First-principles data

- trigonal ordered Sn<sub>0.25</sub>Ge<sub>1.75</sub>C (space group P3m1), +1% uniaxial deformation along [11-20], cell otherwise fixed: DFT-PBEsol (remark: without LO-TO splitting) maximum zone-center phonon frequency (no LO-TO splitting) 658 1/cm
- tetragonal BaMg<sub>2</sub>Cu<sub>2</sub> (space group I4/mmm), -0.75% axial strain in the [001] direction: SG4 (remark: without LO-TO splitting) maximum zone-center phonon frequency (no LO-TO splitting) 249 1/cm
- monoclinic AlIn<sub>3</sub>NP<sub>3</sub> (space group Cm), applied [100]–[010] shear of +1.2%: PET-MAD-S 1.6 (machine-learned potential) (remark: without LO-TO splitting) maximum zone-center phonon frequency (no LO-TO splitting) 643 1/cm
- tetragonal Ba<sub>3</sub>BN<sub>3</sub> (space group P4/mmm): PET-MAD-S 1.6 (machine-learned potential) (remark: without LO-TO splitting) maximum zone-center phonon frequency (no LO-TO splitting) 1653 1/cm
- YTi2Rh3 (space group P4/mmm): PET-OMat-S (machine-learned potential) (remark: without LO-TO splitting) maximum zone-center phonon frequency (no LO-TO splitting) 273 1/cm
- monoclinic KNa<sub>2</sub>POS<sub>3</sub> (space group Cm), external pressure of 0.5 GPa: DFT (r2SCAN) (remark: without LO-TO splitting) maximum zone-center phonon frequency (no LO-TO splitting) 1026 1/cm
- rhombohedral SnIn<sub>2</sub>Te<sub>4</sub> (space group R-3m): rVV10 (remark: without LO-TO splitting) maximum zone-center phonon frequency (no LO-TO splitting) 137 1/cm
- Cs2Li4Br5Cl (space group I-42m): DFT-PBEsol (remark: without LO-TO splitting) maximum zone-center phonon frequency (no LO-TO splitting) 377 1/cm
- orthorhombic Ga<sub>2</sub>NSb (space group Pmc2<sub>1</sub>): DFT (r2SCAN) (remark: without LO-TO splitting) maximum zone-center phonon frequency (no LO-TO splitting) 563 1/cm
- rhombohedral LuCdPO (space group R-3m): DFT-PBEsol (remark: without LO-TO splitting) maximum zone-center phonon frequency (no LO-TO splitting) 484 1/cm
- Al2S2Se (space group Cc), on the lattice of Ga2S2Se: DFT-PBEsol (remark: without LO-TO splitting) maximum zone-center phonon frequency (no LO-TO splitting) 494 1/cm
- In3C2 (space group R-3m): hybrid DFT (HSE06) (remark: without LO-TO splitting) maximum zone-center phonon frequency (no LO-TO splitting) 410 1/cm
- rhombohedral Pb<sub>2</sub>ZrTaO<sub>6</sub> (space group R3m): DFT (r2SCAN) (remark: without LO-TO splitting) maximum zone-center phonon frequency (no LO-TO splitting) 791 1/cm
- ZrPdCuSn (space group F-43m): hybrid DFT (HSE06) (remark: without LO-TO splitting) maximum zone-center phonon frequency (no LO-TO splitting) 173 1/cm
- tetragonal LaCu<sub>2</sub>Zn<sub>2</sub> (space group I4/mmm), +1% isotropic strain within the (110) plane: hybrid DFT (HSE06) (remark: without LO-TO splitting) maximum zone-center phonon frequency (no LO-TO splitting) 172 1/cm
- Mg₈SeSTe₆ (space group Pm), under uniaxial strain of +2% in the [010] direction: HISS (remark: without LO-TO splitting) maximum zone-center phonon frequency (no LO-TO splitting) 316 1/cm